Computed values

When monoclinic calcium manganese nitride Ca₂MnN₂ [C2/m] is calculated with MACE-MPA-0 (machine-learned potential) (remark: not the ground state), the max. Γ phonon freq. (computed cell) is 563.2 1/cm.